Q: What does r²SCAN+rVV10 give for the band of the Si-O stretch of OH bonded to Si (mixed with the bend of OH bonded to Si; motion of the slab's own bonds; the lower in wavenumber of 2 such; 2 modes per cell) at the reacting site after the step O-H* + MoOCl4 → O-MoOCl3* + HCl on alpha-cristobalite SiO2 (101) surface carrying 4.9 × 10¹⁴ single silanols/cm² (1.6 nm² cell) (remark: such values missed their lab check in r2SCAN+rVV10; the product may have lower forms; less sure, as it couples to atoms that were held)?
A: The intensity-weighted harmonic frequency ΣI_iω_i/ΣI_i is 888 cm-1.

Task: estimate the r²SCAN+rVV10 result for the band of the Mo-F stretch of F bonded to Mo and Ru (mixed with the skeletal bend at Mo bonded to five F and three Ru; skeletal bend at Ru bonded to F and 9 Ru; the lower in wavenumber of 2 such; one mode per cell) at the reacting site after the step MoF6 → MoF5* + F* on bare Ru(0001) (1.0 nm² cell) (remark: such values missed their lab check in r2SCAN+rVV10; the product may have lower forms).
Answer: harmonic vibrational wavenumber ν̃ 392 cm-1

Q: What does GGA-PBEsol give for the band of the C-C stretch of CH3 bonded to C (mixed with the O-C stretch of CH2 bonded to C and O; the higher in wavenumber of 2 such; one mode per cell) at the reacting site after the step O-H* + Si(OEt)4 → O-Si(OEt)3* + EtOH on amorphous InGaZnO4 with a surface OH density of 6.9 nm⁻² (1.2 nm² cell) (remark: such values missed their lab check in r2SCAN+rVV10; one small patch, and a learned potential made the glass; the product may have lower forms)?
A: The harmonic vibrational wavenumber ν̃ is 1074 cm-1.

Q: What does RPBE at r²SCAN's lattice give for N on O's site next to Sc on Hf's site in HfO2 in Pca21 (charge +3, at a 3-fold site of O, C1 symmetry, local vibrational mode: the 2nd highest of 2, an asymmetric O-N-O stretch) (remark: its lab check passed, but had no case like this)?
A: The ω_harm is 886 cm-1.

Q: What does r²SCAN give for the Mg(Al)–C(Al) complex in alpha-aluminum oxide in R-3c, rhombohedral (charge +3, C1 symmetry, local vibrational mode: the 2nd highest of 3) (remark: its lab check passed, but had no case like this; the ground state's spin is unsure)?
A: The ω_harm is 1360 cm-1 and the harmonic vibrational wavenumber after ¹²C → ¹³C isotopic substitution of the defect's C is 1321 cm-1.

Task: estimate the GGA-PBEsol result for the band of the symmetric N-H stretch of NH2 bonded to Si (2 modes per cell) at the reacting site before the step N-H* + HfCl4 → N-HfCl3* + HCl on a-Si3N4 with 4.3 NH2 sites/nm² and 4.3 NH sites/nm² (1.2 nm² cell) (remark: such values missed their lab check in r2SCAN+rVV10; one small patch, and a learned potential made the glass).
Answer: intensity-weighted harmonic frequency ΣI_iω_i/ΣI_i 3397 cm-1

Task: estimate the r²SCAN+rVV10 result for the band of the scissor of SiH2 bonded to two Si (one mode per cell) at the reacting site after the step Si2H6(g) → Si2H5* + H* (at two neighbouring top atoms (bare Si and bare Si)) on Si(111) with adsorbed H covering the rest of the surface (1.2 nm² cell) (remark: the product may have lower forms).
Answer: harmonic vibrational wavenumber ν̃ 911 cm-1 and harmonic frequency ω of the deuterated analog (D for H) 662 cm-1

Task: estimate the r²SCAN result for the P(In)–P(In) complex in indium(III) phosphide (charge +2, Cs symmetry, local vibrational mode: the 10th highest of 12 found about its light atoms, in a phonon gap) (remark: its lab check passed, but had no case like this; the defect has a further local mode, which wasn't calculated; further local modes may be missing; may depend on the cell's size and k-points).
Answer: ω_harm 194 cm-1

Q: What does r²SCAN give for the S(As)–N(As) complex in gallium(III) arsenide (charge +1, Cs symmetry, local vibrational mode: the 3rd highest of 3) (remark: the cell may be too small)?
A: The ω_harm is 427 cm-1, the vibrational wavenumber in the harmonic approximation using a cell with 64 sites and a single k point is 429 cm-1 and the harmonic frequency ω with nitrogen-15 substituted for the defect's nitrogen-14 atom is 413 cm-1.

Task: estimate the GGA-PBEsol result for the band of the rock of CH3 bonded to Si (mixed with the antisymmetric Si-C stretch of CH3 bonded to Si; the 3rd highest in wavenumber of 3 such; 2 modes per cell) at the reacting site after the step O-H* + SiMe3(NMe2) → O-SiMe3* + HNMe2 on Ge(100)-(2×1), with one OH and one H on each dimer, and every OH on the same side of the row (1.3 nm² cell) (remark: the product may have lower forms).
Answer: intensity-weighted harmonic frequency ΣI_iω_i/ΣI_i 657 cm-1

Task: estimate the PBEsol at r²SCAN's lattice result for the O(i)–Ti(Zr) complex in monoclinic zirconium dioxide in P2_1/c, monoclinic (charge +1, C1 symmetry, local vibrational mode: the only one, mainly a stretch of O-O) (remark: its lab check passed, but had no case like this).
Answer: ω_harm 979 cm-1

Task: estimate the GGA-PBEsol result for the band of the symmetric Cu-O stretch of O bonded to three Cu (mixed with the antisymmetric Ru-O stretch of O bonded to three Cu and Ru; one mode per cell) at the reacting site after the step RuO4 → RuO3* + O* on clean Cu(111) surface (0.9 nm² cell) (remark: such values missed their lab check in r2SCAN+rVV10; the product may have lower forms).
Answer: harmonic vibrational wavenumber ν̃ 524 cm-1